First-principles data

Zn4CdSe2Te3 (R3m, no. 160), [1-100] axis strained uniaxially by -1% / GGA-PBEsol (remark: without LO-TO splitting) / ω_max(Γ): 224 cm⁻¹
Ge6SiC (R3m, no. 160), [0001] axis strained uniaxially by -0.5% / r²SCAN (remark: without LO-TO splitting) / ω_max(Γ): 746 cm⁻¹